Compound  Space group  Case  Theory  ⟨vF⟩ [×10⁵ m/s]
MoP  P-6m2  r2SCAN structure  HSE06 hybrid DFT  8.21